Computed values

diamond cubic Si (space group Fd-3m), Co on Si's site, charge -2, spin 3/2, about Td symmetry, nucleus: Si with 4 Si at 2.36 Å, 5.44 Å from the atom with the most spin, mean of 6 alike; PBEsol on HSE06 geometries (remark: sensitive to the k-mesh); site spin magnetisation (Voronoi-cell integration): 0.004 electrons